First-principles data

Within r²SCAN, CuCo5S8 in F-43m, no. 216 is found to have a magnetic moment of 0.1 μB per atom.
Y3NiPd in C2/m, no. 12 was studied in r²SCAN, where its nearest neighbours (Ni–Ni) equals 2.40 Å, its nearest neighbours (Y–Ni) equals 2.71 Å and its nearest neighbours (Pd–Pd) equals 2.76 Å.
Within r2SCAN+rVV10, C13H19F2NO5 in P-1, no. 2 is found to have a volume of 9 Å³ per atom.
Within r²SCAN, TaWMo4 in Cmmm is found to have a states at Fermi level with spin-orbit coupling of 0.43 per eV per atom.
Within r2SCAN+rVV10, LiCeIBr4 in C2/m, no. 12 is found to have a band centre from the valence band top (filled shells, Br 4p) of -1.59 eV.
CuNbO3Cl in P-1, no. 2 was studied in r2SCAN+U, where its energy above hull equals 58 meV/atom and its density equals 4.58 g/cm³.
Within r2SCAN with spin–orbit coupling, C13H12N4O2S2 in P-1 is found to have a valence spin splitting of 0.00 meV, a valence spin splitting coefficient α of 0.00 eV Å, a conduction spin splitting of 0.00 meV and a conduction spin splitting coefficient α of 0.00 eV Å.
Cs3Rb3Te2Se4 in P-62m was studied in r2SCAN+rVV10, where its mean Bader basin volume (Cs) equals 41.8 Å³, its mean Bader basin volume (Rb) equals 30.7 Å³, its mean Bader basin volume (Te) equals 54.0 Å³ and its mean Bader basin volume (Se) equals 42.9 Å³.
Within r²SCAN, YCu4P2 in P4_2/mnm, no. 136 is found to have a colour CIELAB (L*) of 72, a colour CIELAB (a*) of -3, a colour CIELAB (b*) of -7 and a colour CIELAB (C*) of 8.
Ba2Pt4InSb3 in P-4m2, no. 115 was studied in r²SCAN, where its reflectance (450 nm) equals 37 %, its reflectance (550 nm) equals 54 %, its reflectance (633 nm) equals 56 % and its reflectance (650 nm) equals 55 %.
Within r²SCAN, La3Rh8Pd in R-3m is found to have an absorption of a small sphere in water (400 to 700 nm) of 13 μm²/μm³ and an absorption of a small sphere in water (700 to 1350 nm) of 3.3 μm²/μm³.
Within r²SCAN, Sr3Mg2Au4Ga2 in P-3m1 is found to have an electrons per atom (filled shells, Au 5d) of 9.8, a band centre from the Fermi level (filled shells, Au 5d) of -4.87 eV, an electrons per atom (filled shells, Ga 4s) of 1.6, a band centre from the Fermi level (filled shells, Ga 4s) of -6.17 eV, an electrons per atom (filled shells, Ga 4p) of 2.8 and a band centre from the Fermi level (filled shells, Ga 4p) of -2.09 eV.